DFT results

Task: estimate the PBEsol + harmonic transition-state theory on rescaled r²SCAN geometries and vibrations result for interstitial O (O_{i}) diffusion in Mo3Si (trimolybdenum silicide) (space group Pm-3n) (exposed to H2O and H2 at 1 bar each, extrapolated from infinite dilution, ignoring compound formation) (remark: not checked against measurements).
Answer: log10 permeability in atoms/(m·s) at 100 °C -30.6, log10 permeability in atoms/(m·s) at 400 °C -7.8 and log10 permeability in atoms/(m·s) at 800 °C 2.9

Q: What does r²SCAN + harmonic transition-state theory give for interstitial Br (Br_{i}) diffusion in Ir (iridium) (space group Fm-3m) (Br2 pressure of 1 bar, dilute limit assumed, compound phases excluded) (remark: not checked against measurements; the small cell strains the interstitial, raising its energy; the small cell strains the saddle, raising its energy)?
A: The log10 permeability in atoms/(m·s) at 100 °C is -149.9, the log10 permeability in atoms/(m·s) at 400 °C is -75.2 and the log10 permeability in atoms/(m·s) at 800 °C is -40.5.

Task: estimate the r²SCAN + harmonic transition-state theory result for interstitial C (C_{i}) diffusion in CoSi (cobalt monosilicide) (space group P2_13) (exposed to CH4 and H2 at 1 bar each, extrapolated from infinite dilution, ignoring compound formation) (remark: not checked against measurements).
Answer: log10 permeability in atoms/(m·s) at 100 °C -53.3, log10 permeability in atoms/(m·s) at 400 °C -17.2 and log10 permeability in atoms/(m·s) at 800 °C -0.2

Task: estimate the r²SCAN + harmonic transition-state theory result for interstitial O (O_{i}) diffusion in W (wolfram) (space group Pm-3n) (O2 pressure of 1 bar, dilute limit assumed, compound phases excluded) (remark: this method missed its lab check on diffusivities; beyond the dilute limit, so only a formal value).
Answer: log10 permeability in atoms/(m·s) at 100 °C 5.7